Calculated properties

Compound & Case & Theory & Remark & Result \\
\hline
clean Ir(111) surface & N atom (in H3N2; bonded to H and N, and to 2 Ir of the surface) of the adsorbed product of the step N2H4 → NHNH2* + H* (N2H4 dissociates at a bond to H), θ = 0.98 nm⁻² & PBEsol ΔSCF on r²SCAN+rVV10 geometries & the product may have lower forms & N 1s core-level binding energy (CLBE, Fermi-level reference, aligned to one measured peak) 399.84 eV \\
AlN(0001), with NH2 on three in four of the top Al atoms and NH3 on the rest & surface N atom (bonded to 3 H and Al; donating 2 H bonds to F, donating 2 H bonds to N; level with the adsorbate-free surface's top heavy atom) beside reacted hexafluorobutadiene (split into C4HF5 (with H from the slab, on N) and F (with no bond to the surface)), coverage 1.00 per nm² & PBEsol ΔSCF on r²SCAN+rVV10 geometries & its lab check passed, but had no case like this; the slab has an unscreened polarization field; the slab's own field lowers the top's lines by roughly 0.55 eV against the substrate's; other products may be lower & E_B(N 1s) (adsorbate-free surface E_vac = 0, calibrated to one experimental line) 402.43 eV; ΔBE(N 1s) vs. the substrate peak 1.58 eV \\
β-Si₃N₄ (0001) with surface densities of 6.0 nm⁻² for NH₂ and 6.0 nm⁻² for NH & surface N atom (bonded to H and Si, and to Hf of the adsorbate; accepting an H bond from N; 0.1 Å above the adsorbate-free surface's top heavy atom) beside the adsorbed product of the step N-Hf(NH2)2(NEtMe)* + NH3 → N-Hf(NH2)3* + HNEtMe (earlier: Hf(NEtMe)4 binds at N-H and loses NEtMe as HNEtMe, then NH3 replaces the grafted group's NEtMe with NH2, releasing HNEtMe (twice)), θ = 0.67 nm⁻² & PBEsol ΔSCF on r²SCAN+rVV10 geometries & its lab check passed, but had no case like this; the product may have lower forms & E_B(N 1s) (adsorbate-free surface E_vac = 0, calibrated to one experimental line) 400.43 eV; ΔBE(N 1s) vs. the substrate peak -0.12 eV \\
amorphous SiO₂ after drying, with 1.4 free OH/nm² and exposed, strained Si centers & N atom (bonded to 3 H, and to Si of the surface) of intact adsorbed NH3, θ = 0.69 nm⁻² & PBEsol ΔSCF on r²SCAN+rVV10 geometries & its lab check passed, but had no case like this; one small patch, and a learned potential made the glass; the surface is metastable, as it has a lower form & E_B(N 1s) (adsorbate-free surface E_vac = 0, calibrated to one experimental line) 408.30 eV \\
bare monoclinic ZrO2(-111) & N atom (in C2H6N; bonded to 2 C, and to 2 Zr of the surface) of the adsorbed product of the step SiMe3(NMe2) → SiMe3* + NMe2*, coverage 0.75 per nm² & PBEsol ΔSCF on r²SCAN+rVV10 geometries & its lab check passed, but had no case like this; the product may have lower forms & E_B(N 1s) (adsorbate-free surface E_vac = 0, calibrated to one experimental line) 402.90 eV \\
hydroxylated α-Al2O3(0001), with 15.3 bridging OH per nm² & N atom (bonded to 2 C and Zr) of intact adsorbed Zr(NMe2)4, coverage 0.73 per nm² & HSE06 ΔSCF on r²SCAN+rVV10 geometries & its lab check passed, but had no case like this & E_B(N 1s) (adsorbate-free surface E_vac = 0, calibrated to one experimental line) 401.50 eV \\
surface-hydroxylated m-HfO₂(001) (7.6 OH_br/nm²) & N atom (in C6H18HfN3; bonded to 2 C and Hf, and to Hf of the surface) of the adsorbed product of the step O-H* + Hf(NMe2)4 → O-Hf(NMe2)3* + HNMe2, θ = 0.95 nm⁻² & r²SCAN ΔSCF on r²SCAN+rVV10 geometries & its lab check passed, but had no case like this; the product may have lower forms & E_B(N 1s) (adsorbate-free surface E_vac = 0, calibrated to one experimental line) 402.95 eV \\
clean (100) surface of TiN & N atom (in C2H6N; bonded to 2 C, and to Ti of the surface) of the adsorbed product of the step SiMe3(NMe2) → SiMe3* + NMe2*, θ = 0.86 nm⁻² & PBEsol ΔSCF on r²SCAN+rVV10 geometries & its lab check passed, but had no case like this; the product may have lower forms; the hole is probably overscreened in this small cell & N 1s core-level binding energy (CLBE, Fermi-level reference, aligned to one measured peak) 398.05 eV; ΔBE(N 1s) vs. the substrate peak 0.62 eV \\